HSE06 on r2SCAN geometries run on bare (100) face of Si with tilted dimers in p(2×2) periodicity, recoil ejection of Si from the surface, kick along the outward normal to the Si atom, which has 4 Si-Si bonds to the surface and lies 1.46 Å below the highest atom, 1.18 nm² cell at 0 K (remark: the same calculation in r2SCAN missed its lab check on differences between elements' cohesive energies) finished: single-point removal energy of neutral Si with no geometry optimization = 8.23 eV
r²SCAN run on β-Si3N4(10-10) with 4.5 NH2 and 4.5 NH per nm², recoil ejection of NH2 from the surface, kick along the outward normal to the group NH2 as a whole, which has 1 N-Si bond to the surface and whose N lies 0.52 Å below the highest atom, 1.32 nm² cell at 0 K (remark: not checked against measurements) finished: rigid separation energy of neutral NH2 from the surface (no atoms relaxed) = 4.68 eV
RPBE on r2SCAN geometries run on (100) face of Si0.5Ge0.5 with a dimer reconstruction of 2×1 periodicity and one chemisorbed hydrogen per dimer atom, recoil ejection of SiH from the surface, recoil group: whole SiH, direction: outward normal, Si-Ge bonds to surface: 3, depth of group's Si below highest atom: 1.47 Å, cell: 1.22 nm², temperature: 0 K (remark: not checked against measurements) finished: rigid separation energy of neutral SiH from the surface (no atoms relaxed) = 5.66 eV
HSE06 on r2SCAN geometries run on monoclinic ZrO2(-111) after fluorination to a coverage of 18.0 F/nm², recoil ejection of O from the surface, O sitting 1.89 Å below the top atom, 3-fold coordinated to substrate Zr, kicked straight out along the normal, lateral cell area 1.33 nm², 0 K (remark: not checked against measurements) finished: single-point removal energy of neutral O with no geometry optimization = 9.22 eV
RPBE on r2SCAN geometries run on clean TiN(100) surface after addition of 22.4 F/nm², recoil ejection of F from the surface, PKA: outermost F with 1 F–Ti bond to the surface, direction: outward normal, cell: 0.71 nm², temperature: 0 K (remark: not checked against measurements) finished: single-point removal energy of neutral F with no geometry optimization = 4.88 eV
RPBE on r2SCAN geometries run on bare (100) face of Ge with tilted dimers in p(2×2) periodicity, recoil ejection of Ge from the surface, kick 25° from the outward normal at a random open azimuth to the Ge atom, which has 3 Ge-Ge bonds to the surface and is outermost, 1.28 nm² cell at 0 K (remark: the same calculation in r2SCAN missed its lab check on differences between elements' cohesive energies) finished: single-point removal energy of neutral Ge with no geometry optimization = 4.39 eV
r²SCAN run on initially clean Cu(111) surface with Cl at a coverage of 1.5 × 10¹⁴ cm⁻², recoil ejection of Cl from the surface, momentum imparted along the outward normal to the topmost atom, Cl, held to the surface by 3 Cl-Cu bonds, 0.66 nm² surface cell at 0 K (remark: this method missed its lab check on differences between elements' cohesive energies) finished: single-point removal energy of neutral Cl with no geometry optimization = 3.47 eV
r2SCAN+rVV10 on r2SCAN geometries run on hydroxylated monoclinic HfO2(001), with 7.6 bridging OH per nm², recoil ejection of OH from the surface, recoil group: whole OH, direction: outward normal, O-Hf bonds to surface: 2, depth of group's O below highest atom: 0.51 Å, cell: 1.06 nm², temperature: 0 K (remark: not checked against measurements) finished: rigid separation energy of neutral OH from the surface (no atoms relaxed) = 6.23 eV
r2SCAN+rVV10 on r2SCAN geometries run on initially bare W(110), then modified (added H: 3.5 per nm²), recoil ejection of H from the surface, kick along the outward normal to the H atom, which has 3 H-W bonds to the surface and is outermost, 0.85 nm² cell at 0 K (remark: the same calculation in r2SCAN missed its lab check on differences between elements' cohesive energies) finished: single-point removal energy of neutral H with no geometry optimization = 3.27 eV
r²SCAN run on bare α-quartz SiO2(0001), closed by siloxane bridges, recoil ejection of O from the surface, kick along the outward normal to the O atom, which has 2 O-Si bonds to the surface and is outermost, 1.44 nm² cell at 0 K (remark: not checked against measurements) finished: single-point removal energy of neutral O with no geometry optimization = 9.03 eV
RPBE on r2SCAN geometries run on bare rutile SnO2(110), recoil ejection of O from the surface, momentum imparted along the outward normal to the topmost atom, O, held to the surface by 2 O-Sn bonds, 1.29 nm² surface cell at 0 K (remark: not checked against measurements; not converged with the k-mesh) finished: single-point removal energy of neutral O with no geometry optimization = 4.88 eV